Within r2SCAN meta-GGA, Cu$_4$HfO$_4$ (I4$_1$/a) is found to have a density of 7.65 g/cm³, an energy above competing phases of 176 meV/atom and a cohesive energy of 5.13 eV/atom.
Within r2SCAN+U, Hf$_2$TiO$_5$ (P-1) is found to have a calculated least direct gap of 0.84 eV.
Cu6Sn (P63/m) was studied in r2SCAN meta-GGA, where its calculated band gap equals 0.00 eV.
CuCd$_2$O$_3$ (C2/c) was studied in r2SCAN+U, where its density equals 7.66 g/cm³.
Sr3WCr2MnCu2 (P-3m1) was studied in r2SCAN meta-GGA, where its density equals 5.02 g/cm³, its energy above competing phases equals 76 meV/atom, its cohesive energy equals 3.45 eV/atom and its states at Fermi level equals 0.42 per eV per atom.
Within r2SCAN+U, CoTiO$_4$ (I4$_1$md) is found to have an energy of formation of -2.01 eV/atom.
Ti$_3$NbAs$_5$ (Cm) was studied in r2SCAN+rVV10, where its volume equals 17.7 Å³/atom.
Within r2SCAN meta-GGA, CaBe2P2 (P-3m1) is found to have a volume of 16.0 Å³/atom.